Computed values

Formula  Space group  Case  Theory  Ionization potential [eV]
Sb4S3Te3 (010)  C2/m, No. 12  6.1 Å film  revPBE  4.30
Cd5S3Se2 (100)  I-4m2, No. 119  6.3 Å film  GGA-PBEsol  5.68